DFT results

clean TiN(100) surface, reaction MoO2Cl2 → MoO2Cl* + Cl*, surface cell area 1.16 nm², p = 10 Pa; transition-state theory on r2SCAN+rVV10 (remark: this method missed its lab check on sticking probabilities); Arrhenius activation energy referenced to the adsorbed state at 250 °C: 0.91 eV; lg(A/s⁻¹) for the forward reaction of the adsorbed reactant, T = 250 °C: 12.6; log10 of the first-order rate constant for reaction of the adsorbed species, in s⁻¹, at 250 °C: 3.9; common logarithm of the rate coefficient for the reverse process (per second) at 250 °C: 9.2; log10(r_fwd / s⁻¹) per site at 250 °C, reverse reaction neglected: 3.7
TiI₂ on Al-terminated γ-TiAl(110); RPBE//rev-vdW-DF2 (remark: the same calculation in rev-vdW-DF2 missed its lab check; may include the slab's own magnetism); formation energy with Ti(s), HI(g) and H₂(g) as reference states: -3.28 eV
a-InGaZnO₄ (low density, 5.53 g/cc), Ga atom (bonded to 4 O; 3.67 Å from the defect) at an O vacancy holding one H (charge +1; as H on metal; the missing O was bonded to 3 In and 1 Zn; nearest metals In at 1.8 Å, In at 2.5 Å, In at 2.8 Å, In at 2.9 Å and Zn at 3.0 Å); r2SCAN (remark: such values missed their lab check; a learned potential made the glass); ⁷¹Ga quadrupolar coupling constant C_Q: -14.2 MHz; η (EFG): 0.74
hexagonal zirconium (Zr) [P6₃/mmc, hexagonal], I2-type BSF on (0001), ε_zz = +3% (z ∥ plane normal), enthalpy at the corresponding fixed σ_zz; r2SCAN (remark: rough); dilatation normal to the fault plane: 0.06 Å
Mn solute atom at the [001] symmetric tilt Σ5 (210) grain boundary in face-centred cubic Rh, solute swapped for a Rh atom 1.2 Å from the plane of the boundary, one per 0.81 nm² of boundary area; r2SCAN (remark: this method missed its lab check); energy change on moving the solute from a substitutional site in bulk Rh to the segregation site: -0.09 eV
the gas-phase protolysis TiF4 + (CH3)2NNH2 → Ti(CH3N(CH3)NH)F3 + HF; PW6B95-D3(BJ)//ωB97X-D3(BJ) (remark: the same calculation in ωB97M-V missed its lab check on transition metals' reaction enthalpies); enthalpy change of the reaction at 298 K: 30.0 kJ/mol
amorphous Al2SiO5, one Ar atom, at one cell's bottleneck, in a ring of 3 Al, 3 Si and 6 O atoms, centred 1.62 Å from the nearest atom of the undisturbed glass, closest contact Ar to O 2.43 Å; r2SCAN+rVV10 (remark: a learned potential made the glass; bonds of the glass change); distance covered in the barrier-crossing hop: 5.9 Å; maximum host-atom displacement between the endpoints of the migration step: 0.5 Å; barrier height of that single hop above the higher of its two minima, at coarser numerical settings: 1.78 eV; ΔE‡ for that one hop from the deeper to the shallower site (coarser settings): 2.99 eV
tungstenite (tungsten(IV) sulfide) [P6₃/mmc, hexagonal], Feᵢ defect, chemical potentials referenced to the elemental phases; rev-vdW-DF2 with HSE06 band edges (remark: a lower state may be missing; not checked against measurements); defect formation energy E^f for a mid-gap Fermi level: 2.10 eV; favoured charge state with the Fermi energy at the middle of the band gap: 0.00 e